rhombohedral Sc$_2$SiTe (No. 166) by DFT (PBEsol) => lowest q = 0 optical phonon frequency ν$_{opt}$ (minus sign if imaginary) 145.5 cm-1
CsSnBr3 (R-3c) by hybrid DFT (HSE06) => computed band gap E$_g$ 1.2 eV
YRuIrGa2 (I-4m2) by r2SCAN+SOC => mean atomic volume 18 Å3/atom
tetragonal Hg$_4$S$_3$Te (No. 115) by B1WC (remark: doubtful: the k-mesh, or the interpolation on it, may be too coarse) => computed minimum vertical band gap 0.422 eV